Task: estimate the PET-OMat-S+D3(BJ) (machine-learned potential) result for monoclinic Hf2SnS5Se [Cm, #8].
Answer: shear modulus (VRH average) 22.90 GPa, Young's modulus (Voigt–Reuss–Hill average) 57.07 GPa and Poisson's ratio from the Hill-averaged bulk and shear moduli 0.246